Mo2STe3 in Imm2, Bi substituting for Te (site 3 of 3), 16.7% Bi
functional: LDA
remark: doubtful
net spin magnetisation per cell: 0.000 Bohr magnetons
maximum site-projected spin moment: 0.000 Bohr magnetons